Calculations on thermal ALD of Cu on Cu(111) from [Cu(iPr-amd)]2, then O2, then H2 (doses: 10 Pa for 2 s then 100 Pa for 10 s then 100 Pa for 10 s, with 5 s purges, iPr-amd: N,N'-diisopropylacetamidinate) with a mean-field microkinetic model on optB88-vdW//rev-vdW-DF2 (worse than guessing on published processes) (remark: this model missed its lab check; the precursor already loosens a ligand as it lands; the model has no sink for the precursor's carbon, so any that stays limits growth; saturation is unsure, as dense layers rebuild the surface; unlimited, CVD-like growth from an endless supply of gas, with solid C favoured) yield a net areal density of Cu atoms added per cycle at 400 °C of 55000 atoms/nm².